DFT results

crystal, space group, system, theory, remark, surface energy [J/m2]
AuAlS₂ (gold aluminum sulfide), "P2/c, No. 13", "(010) slab, 14.1 Å film", HSE03, doubtful: it includes the strain energy of another functional's geometry, 0.17
intermetallic MgPd₅Zn₂(100), "I4/mmm, No. 139", 10.2 Å film, PET-OMAD-S (machine-learned potential), -, 1.53
intermetallic Hf₂CuIn(100), "I4/mmm, No. 139", 8.8 Å film, PET-OMat-S (machine-learned potential), -, 1.47
HfSnS2, R-3m, "(11-20) surface, 13.9 Å film", r2SCAN+SOC, doubtful: it includes the strain energy of another functional's geometry, 0.69
Cs₂CuAuCl₆ (cesium copper gold chloride), "I4/mmm, No. 139", "(100) slab, 14.2 Å film", PBEsol+U, doubtful: it includes the strain energy of another functional's geometry, 0.11
BaMn₂Ge₂ (barium manganese germanide), "I4/mmm, No. 139", "(101) slab, 3.8 Å film", PBEsol, -, 1.24
intermetallic Co₃PdNi(010), "Cmcm, No. 63", 11.2 Å film, LDA (VWN), doubtful: it includes the strain energy of another functional's geometry, 2.29
KBr₂ (potassium bromide), "C2/m, No. 12", "(010) slab, 7.4 Å film", vdW-DF-cx, doubtful: it includes the strain energy of another functional's geometry, 0.21
Sr₂LuNbO₆ double perovskite(010), -, 5.8 Å film, PBEsol, -, 1.08
NaCdAs, F-43m, "(110) surface, 9.2 Å film", LDA, -, 0.53
intermetallic Au₈AgIn₂(001), "Immm, No. 71", 11.8 Å film, PET-MAD-S 1.6 (machine-learned potential), -, 0.90
ordered Ga₀.₆Al₀.₄P₀.₈Sb₀.₂(11-20), "R3m, No. 160", 5.9 Å film, r2SCAN, -, 0.83
intermetallic SrNiAl₂(001), "Cmcm, No. 63", 10.7 Å film, PET-OMat-S (machine-learned potential), -, 1.07
Rh₂O₃ (rhodium oxide), "Pbcn, No. 60", "(100) slab, 7.2 Å film", PBEsol, -, 1.52
Co3PdNi2, P3m1, "(11-20) surface, 6.3 Å film", r2SCAN+rVV10, doubtful: it includes the strain energy of another functional's geometry, 2.39
Zn2SiO4, I-42m, "(100) surface, 7.1 Å film", PBEsol, -, 0.90
Na₃LaCl₆ (sodium lanthanum chloride), "R-3, No. 148", "(11-20) slab, 14.0 Å film", PET-OMAD-S (machine-learned potential), -, 0.18
Ni6In2N, Fm-3m, "(111) surface, 13.0 Å film", r2SCAN, -, 1.33
Sn₂SbSe₄(100), "Fdd2, No. 43", 3.5 Å film, PET-OMAD-S (machine-learned potential), -, 0.33
intermetallic CuAl₅(110), "Pmmm, No. 47", 4.5 Å film, r2SCAN, -, 0.92
Mg₃HfTi₂N₆ (magnesium hafnium titanium nitride), "C2/m, No. 12", "(010) slab, 13.8 Å film", r2SCAN, -, 2.62
Ti₄Ru₅Si (titanium ruthenium silicide), "P4/mmm, No. 123", "(101) slab, 11.9 Å film", r2SCAN, -, 3.08
intermetallic HfPd₆Zn₅(010), "Cmmm, No. 65", 18.1 Å film, HSE06, doubtful: it includes the strain energy of another functional's geometry, 1.40
intermetallic TiRh₂Al₃(110), "P4/mmm, No. 123", 4.2 Å film, r2SCAN+SOC, -, 1.95